DFT results

| compound | case | functional | remark | (+/−) level's depth below the conduction band minimum [eV] | EC − ε(+1/-1) after any downhill hop in each charge state [eV] |
|---|---|---|---|---|---|
| H interstitial in amorphous In-Hf-O (In:Hf = 5:1) | mean over sites | HISS | a learned potential made the glass; not checked against measurements; some of its traps are shallow in r2SCAN, and may ionise in a larger cell | -0.38 | -0.34 |